Computed values

Cu6Zn5Ge (P2/m) by r²SCAN => energy of formation -0.05 eV per atom
LaAuZn11 (C2/m) by r²SCAN => energy of formation -0.25 eV per atom
AgGa2Al (R3m, rhombohedral) by r²SCAN => energy of formation 0.07 eV per atom
Sc6FeS2 (P-62m, hexagonal) by r²SCAN => energy of formation -0.82 eV per atom
Tb2Co2Al (Immm) by r²SCAN => energy of formation -0.29 eV per atom
Na3TbEr2O6 (C2/m, monoclinic) by r²SCAN => energy of formation -3.09 eV per atom
LaPt2Au4 (I4/mmm) by r²SCAN => energy of formation -0.51 eV per atom
NaTl3Mn2Cl9 (P-3m1, trigonal) by r²SCAN+U+rVV10 => energy of formation -1.42 eV per atom
Ba2Fe6O11 (Pnnm, orthorhombic) by r²SCAN+U => energy of formation -2.04 eV per atom
Cu3Si (Pmm2, orthorhombic) by r²SCAN => energy of formation 0.00 eV per atom [experiment: Cu3Si (phase not stated): formation enthalpy -0.0352 eV/atom]
Ba2Ag2TeSe2 (C2/m) by r²SCAN+rVV10 => energy of formation -1.30 eV per atom
BaZn2AlSi (I4mm, tetragonal) by r²SCAN => energy of formation -0.30 eV per atom
SrLaAgSe2S (Cmcm) by r²SCAN+rVV10 => energy of formation -1.84 eV per atom
Zr3IrPt2Al3 (P-62m, hexagonal) by r²SCAN => energy of formation -1.11 eV per atom
Ra2Fe(HP2O7)(P2O7) (P1, triclinic) by r²SCAN+U => energy of formation -2.62 eV per atom
Sc2Zr3Sb3 (P63/mcm, hexagonal) by r²SCAN => energy of formation -0.81 eV per atom
La2Zn3InGa4 (P-4m2) by r²SCAN => energy of formation -0.56 eV per atom
MgCuAl3 (Pnma, orthorhombic) by r²SCAN => energy of formation -0.11 eV per atom
LaCoAsN (P4/nmm) by r²SCAN => energy of formation -0.95 eV per atom
Au2CuGa (P4/mmm, tetragonal) by r²SCAN => energy of formation -0.08 eV per atom
Na3CeZr2Te6 (C2/m) by r²SCAN+rVV10 => energy of formation -1.22 eV per atom
Rb2AlH5 (P4/mmm, tetragonal) by r²SCAN => energy of formation -0.31 eV per atom
BeSe (P63/mmc) by r²SCAN => energy of formation -0.37 eV per atom
ScCu6Ga6 (Immm, orthorhombic) by r²SCAN => energy of formation -0.28 eV per atom